compound; case; functional; remark; result
Hf0.5Zr0.5O2 (polar orthorhombic, Pca2_1) co-doped with La on 12.5% and Ti on 6.25% of cation sites, with charge-compensating vacancies on 3.12% of the O sublattice; fully relaxed, one Hf13Zr13La4Ti2O62 SQS, uniform shift-across (SA) switching path through Pbcm, O passing through the cation planes; r2SCAN+rVV10; includes an atom's hop to another site; "transition-state volume per cation 34.34 Å³; calculated energy gap (at the transition state) 3.2 eV"
Ge-alloyed polar Pca2₁ ZrO2 with Ge on 6.25% of cation sites; uniform switching with polar-spacer interchange, (001) film, ε_biax = +1%, one quasirandom Zr30Ge2O64 cell; r2SCAN+rVV10; -; "transition-state volume per cation 34.39 Å³; calculated energy gap (at the transition state) 4.6 eV"
polar orthorhombic (Pca21) ZrO2 with uncompensated vacancies on 3.12% of the O sites; (111) film at 0% biaxial strain, Zr32O62 cell; r2SCAN+rVV10; -; "average volume per cation 33.75 Å³; average polar distortion amplitude per anion, measured from the fluorite positions 0.308 Å; σin-plane, mean (+ tensile, − compressive) -0.2 GPa"
polar orthorhombic (Pca21) HfO2 with Ce on 9.38% of the cation sites; stress-free, one quasi-random Hf29Ce3O64 cell, lowest unconstrained path found for polarization reversal in 32 formula units; r2SCAN+rVV10; -; "transition-state volume per cation 33.58 Å³; calculated energy gap (at the transition state) 2.3 eV"